At the LDA level, ordered Sn₀.₅Si₀.₅TeF [Pmn2₁] shows a V/N of 25.0 Å^3/atom.
According to PET-OMAD-S (machine-learned potential), CdZnAsCl [R3m] (pressure: 0.5 GPa) has a V/N of 25.1 Å^3/atom.
According to PET-OMat-S+D3(BJ) (machine-learned potential), ordered VSnS₃.₅Se₀.₅ [P3m1] (under uniaxial strain of -1% in the [11-20] direction) has a V/N of 20.0 Å^3/atom.
According to PET-MAD-S 1.6 (machine-learned potential), Y2GaSn2As [Amm2] (remark: doubtful: it relaxed to a cell whose proportions differ from the given one's by over 8%) has a V/N of 23.9 Å^3/atom.